Calculated properties

MgCoSb [P4/nmm, No. 129] by DFT-r2SCAN -> 3d-projected local density of states at the Fermi level per eV per cobalt atom 0.75, 5s-projected local density of states at the Fermi level per eV per antimony atom 0.020, 5p-projected local density of states at the Fermi level per eV per antimony atom 0.36
ScRu$_2$Ga [P4/mmm, No. 123] by DFT-r2SCAN -> 3d-projected local density of states at the Fermi level per eV per scandium atom 0.23, 4d-projected local density of states at the Fermi level per eV per ruthenium atom 1.33, 4s-projected local density of states at the Fermi level per eV per gallium atom 0.018, 4p-projected local density of states at the Fermi level per eV per gallium atom 0.25